Computed values

Compound & System & Theory & Remark & Lattice strain along c if the cell were freed [%] & Lattice strain perpendicular to c if the cell were freed [%] & Linear lattice strain per dopant density [Å³] & Calculated change in the band gap from the dopants' lattice strain alone [eV] \\
\hline
4H-SiC (P63mc) with Pb on 2.78% of the Si sites (1.3×10²¹ cm⁻³) & periodic array of neutral dopants, site beside 4 C (hexagonal), at the undoped r2SCAN lattice, site symmetry 3m & DFT (r2SCAN) & not checked against measurements; another form is close in energy, and other methods may prefer it & 0.573 & 0.572 & 4.26 & 0.001 \\
SnO2 (P42/mnm) with I on 3.12% of the O sites (1.7×10²¹ cm⁻³) & periodic array of neutral dopants, at the undoped r2SCAN lattice, site symmetry m & DFT (r2SCAN) & not checked against measurements; the host is distorted throughout the cell; another form is close in energy, and other methods may prefer it & 1.093 & 1.873 & 9.36 & -0.540 \\
S-doped 4H-SiC (P6₃mc, 3.0×10²¹ cm⁻³, 6.25% of C sites substituted) & dopants neutral and periodically arranged, hexagonal-site dopant beside 4 Si, cell fixed at undoped r2SCAN, Wyckoff site symmetry 3m & DFT (r2SCAN) & not checked against measurements; the structure may be peculiar to so small a cell; another form is close in energy, and other methods may prefer it & 1.236 & 1.051 & 3.68 & -0.007 \\
Zn2SnO4 (P4122) with In on 12.5% of the Zn sites (3.1×10²¹ cm⁻³) & periodic array of neutral dopants, site beside 4 O, at the undoped r2SCAN lattice, site symmetry 2 & DFT (r2SCAN) & not checked against measurements; another form is close in energy, and other methods may prefer it & 1.114 & 1.154 & 3.70 & -0.141 \\